Task: estimate the DFT (PBEsol) result for the band of the Si-H stretch of SiH bonded to three Si (2 modes per cell) at the reacting site before the step Si-H* + HfCp(NMe2)3 → Si-Hf(C5H5)(NMe2)2* + HNMe2 on Si(100)-(2×1), with one H on each dimer atom (1.2 nm² cell) (remark: not checked against measurements; rough, from few k-points).
Answer: in-plane infrared intensity I_x + I_y per cell 38 km/mol